| Crystal | Symmetry | Functional | Largest magnitude of the magnetisation integrated over one V-centred atomic sphere [μ_B] | Largest magnitude of the magnetisation integrated over one O-centred atomic sphere [μ_B] |
|---|---|---|---|---|
| CsVOF3 | #55 | HSE06 | 0.73 | 0.11 |